Simulation summary

formula, space group, method, result
F3 Fe1 K2 O4 S1, "Pbcn, #60", r2SCAN+U, formation energy per atom -2.35 eV/atom
Cs2KGdF6, I4/m, DFT (r2SCAN), effective density of states for holes at T = 300 K 3.1e+21 cm^-3; ΔE to next VB (same spin) 0.00 eV; E_VBM − E_VBM(opposite spin) 0.86 eV